First-principles data

PBEsol gives P substituting for C (site 2 of 3) in Ta3NbC3 (space group R3m) (1 in 12) a DOS within ~0.4 eV of E$_{F}$ of 0.380 states/eV per atom.